formula, system, method, remark, binding energy offset of the hafnium 4f7/2 photoemission peak from the substrate's own peak [eV]
"OH-terminated m-HfO2(-111) (terminal OH: 2.3 nm⁻², bridging OH: 2.3 nm⁻²)", "surface Hf atom (bonded to 6 O, and to O of the adsorbate; 1.6 Å below the adsorbate-free surface's top heavy atom; one of 2 alike) beside intact adsorbed RuO4, surface coverage 0.76 nm⁻²", PBEsol ΔSCF on r2SCAN+rVV10 geometries, "its lab check passed, but had no case like this; less sure for a transition metal in a compound", -0.03